Computed values

Task: estimate the r2SCAN+rVV10 with HSE06 band edges result for the Gd$_{2}$O$_{3}$(110)/Cs$_{2}$ZrCl$_{6}$(110) heterointerface (remark: 4f levels left out).
Answer: valence offset (film less substrate) 1.91 eV and conduction offset (film less substrate) 2.38 eV

Q: What does r2SCAN+rVV10 give for MgF$_{2}$(101) covered by LaRu$_{2}$(111) (remark: this method failed a lab check: work of separation)?
A: The work of separation is 0.80 J/m².

Task: estimate the r2SCAN+rVV10 result for C2/m Ta2Te3(20-1) on Fm-3m HfO2(110) (remark: this method failed a lab check: work of separation).
Answer: work of separation 0.43 J/m²

Task: estimate the r2SCAN+rVV10 with HSE06 band edges result for WSSe monolayer (S side down) in contact with W(111) (remark: the sheet didn't stay whole; this method failed a lab check: a barrier's change between two contacts, against spectra).
Answer: electron barrier 0.798 eV and hole barrier 1.132 eV